First-principles data

With DFT (PBEsol), we obtain for the tetragonal Al2AgCo(110) surface (P4/mmm) (8.0 Å thick film) a WF of 4.8 eV.